{"compound": "bare Ru(0001)", "system": "reaction Ru(EtCp)2 → C14H17Ru* + H* (by C-H scission; Ru(EtCp)2 = bis(ethylcyclopentadienyl)ruthenium) at a full inhibitor layer of aniline (bound by aniline → C6H6N* + ½ H2; 1.9 per nm²), 1.57 nm² cell, gas at 10 Pa", "method": "transition-state theory on optB88-vdW//r2SCAN+rVV10", "remark": "not checked against measurements; with estimated vibrations", "log10 of the rate constant of the reaction from the adsorbed state in s⁻¹ (250 °C)": 10.8, "log10 of the reverse rate constant in s⁻¹ (250 °C)": 6.7, "log10 of the reaction probability per collision (250 °C)": 0.0}
{"compound": "amorphous SiO2 with 4.1×10¹⁴ OH/cm²", "system": "dichlorodimethylsilane adsorbed, cell footprint 1.45 nm²", "method": "r2SCAN+rVV10", "remark": "one patch of a glass that a learned potential made; the slab has a lower form", "shortest distance from the molecule's Cl to the surface's H [Å]": 2.38, "net Bader charge of the adsorbed molecule [e]": 0.03}
{"compound": "non-crystalline In–Ga–Zn oxide with [In]:[Ga]:[Zn] = 4:2:3", "system": "In atom (neighbours O at 2.05, 2.12, 2.14, 2.18 and 2.53 Å; nearest metal Zn at 3.13 Å; 2.11 Å from the defect) at an O vacancy (charge +1; the missing O was bonded to 1 In, 1 Ga and 1 Zn; nearest metals Ga at 1.7 Å, Zn at 1.9 Å, In at 2.1 Å, In at 3.2 Å and Ga at 3.3 Å)", "method": "LAK on r2SCAN geometries", "remark": "not checked against measurements; a learned potential made the glass; the isotropic part lacks core polarization; this form is never the stable one in HSE06", "isotropic ¹¹⁵In hyperfine coupling [MHz]": -10.6, "principal ¹¹⁵In hyperfine value (smallest in size) [MHz]": 16.2, "principal ¹¹⁵In hyperfine value (middle in size) [MHz]": -22.8, "principal ¹¹⁵In hyperfine value (largest in size) [MHz]": -25.3}
{"compound": "one F atom replacing one O atom in amorphous In-Ga-Zn oxide (In:Ga:Zn atomic ratio 1:4:1)", "system": "avg. over sites", "method": "HISS", "remark": "a learned potential made the glass; not checked against measurements", "reaction energy of filling the O vacancy (negative if favourable) (from ½F2, charge 0 when empty and +1 when filled, Fermi level at the conduction band minimum) [eV]": -4.24, "reaction energy of filling the O vacancy (negative if favourable) (from ½F2, charge +2 when empty and +1 when filled, Fermi level at the conduction band minimum) [eV]": -5.50}
{"compound": "4-atom Rh cluster on CH3-terminated Si(111), with one CH3 per top-layer Si atom", "system": "lowest-energy geometry found, no chemical reaction with the support", "method": "r2SCAN+rVV10", "remark": "this method missed its lab check; rests on an intact structure that is metastable against reacting with the surface", "energy per atom relative to the bulk metal [eV]": 3.14, "binding energy per atom against free atoms (positive if bound) [eV]": 2.65, "energy to split into adsorbed clusters of 2 and 2 atoms [eV]": 1.90}
{"compound": "Cu2O(100) with 5.6 bridging OH per nm² (a model of copper's native oxide)", "system": "reaction O-[C4H12NSi]* + Ru(EtCp)2 → O-Ru(EtCp)* + [C4H12NSi]EtCp (Ru(EtCp)2 = bis(ethylcyclopentadienyl)ruthenium) at a full inhibitor layer of bis(dimethylamino)dimethylsilane (bound by SiMe2(NMe2)2 + H* → SiC4H12N* + C2H7N; 1.4 per nm²), 1.43 nm² cell, gas at 10 Pa", "method": "transition-state theory on HSE06-D3(BJ)//r2SCAN+rVV10", "remark": "not checked against measurements; from a constrained structure, not a true saddle; the final products' energy is unknown; with estimated vibrations", "log10 of the net rate per site in s⁻¹, ignoring competing reactions (150 °C)": -48.8, "log10 of the net rate per site in s⁻¹, ignoring competing reactions (250 °C)": -39.7, "log10 of the net rate per site in s⁻¹, ignoring competing reactions (350 °C)": -33.6}
{"compound": "non-crystalline In–Ga–Zn oxide with [In]:[Ga]:[Zn] = 2:2:1", "system": "O atom (bonded to 3 In and 1 Zn; to 3 In without the defect; 3.38 Å from the defect) at interstitial H (charge -1; as a hydroxyl; nearest metals In at 2.6 Å, Ga at 2.7 Å, In at 2.8 Å, In at 2.9 Å and In at 2.9 Å)", "method": "HSE06 on r2SCAN geometries", "remark": "such values missed their lab check; a learned potential made the glass; the structure isn't a minimum in HSE06; metals trap two of the electrons, and in HSE06 such forms are almost never as stable as charge +1; includes a lasting rearrangement of the glass", "quadrupole coupling C_Q of ¹⁷O [MHz]": -2.54}
{"compound": "slab model of the tetragonal Hf0.5Zr0.5O2 (110) surface (P42/nmc, free-standing, 6 cation layers)", "system": "planes indexed in a 3.6 × 3.6 × 5.2 Å lattice, alternating hafnium and zirconium planes, oxygen adatoms bound as peroxide at 2 per 26 Å² on each face", "method": "PBEsol on r2SCAN+rVV10 geometries", "remark": "not checked against measurements; it may have no barrier to the lower form; only metastable", "surface energy (mean of both faces, relative to the crystal and free O2 at 0 K) [J/m2]": 1.8, "energy relative to the bulk monoclinic (P21/c) phase and free O2 at 0 K [meV per cation]": 610.0, "energy change from the bare film (per O added as a peroxide, taking up O2, negative if favorable) [eV]": -0.014, "magnitude of the difference between its faces' vacuum levels [eV]": 0.01}